r2SCAN+rVV10 gives butylphosphonic acid adsorbed on pristine (100) surface of TiN (lateral cell area: 1.16 nm²) (remark: the adsorbed molecule has all but reacted) a shortest distance from the molecule's P to the surface's N of 1.66 Å, a shortest distance from the molecule's O to the surface's Ti of 2.11 Å, an elongation of the molecule's most stretched P-O bond on adsorption of 15 % and a net Bader charge of the adsorbed molecule of -0.02 e.